DFT results

compound & space group & system & theory & result \\
\hline
CoTi₂B₂ & No. 65 & - & r²SCAN & maximum on-site magnetic moment 1.36 μB; magnetisation μ_0M 0.24 T; magnitude of the spin polarization at the Fermi level 52 %; magnetic energy difference ΔE = E_other − E_FM (lowest-energy other order) 11 meV per magnetic atom \\
ScNi4Sn & F-43m & double counting: fixed, kelvin: 600 & PBEsol+DMFT at 600 K with a fixed double counting & share of the density of states projected onto magnetic ions at the poorer gap edge in dynamical mean-field theory (0 if there is no gap or a wide band sets it) 0.0 % \\
EuPSO₇ & No. 1 & - & r²SCAN & E_f -2.25 eV/atom \\
TiFeCa₂O₆ & No. 2 & - & r²SCAN & volume 10.9 Å³ per atom \\
Ta₂MnN₄ & No. 227 & double counting: following, kelvin: 600 & PBEsol+DMFT at 600 K & share of the density of states projected onto magnetic ions at the poorer gap edge in dynamical mean-field theory (0 if there is no gap or a wide band sets it) 4 % \\
AgMnVO4 & Pnma & - & r2SCAN+U & E_f -1.89 eV/atom \\
SbAsO₄ & No. 11 & - & r2SCAN+D4 & theoretical minimum direct energy gap 4.11 eV \\
BiSn₇Pd₄ & No. 160 & - & r²SCAN & shear modulus 19 GPa; Young's modulus E 54 GPa \\
Ga₃RuGd & No. 221 & - & r²SCAN & theoretical density 8.82 g/cm^3; signed distance to the hull of all other phases (positive above) 18 meV atom⁻¹; atomization energy per atom 4.37 eV/atom; total DOS at the Fermi energy 0.36 per eV per atom \\
Li₂VO₆As & No. 33 & - & r2SCAN+U & theoretical minimum direct energy gap 3.61 eV \\
ZnThSbN & No. 129 & - & r²SCAN & volume 21.2 Å³ per atom \\
SrTcO4 & I41/a & - & PBE & net magnetic moment μ 0.00 μB per atom \\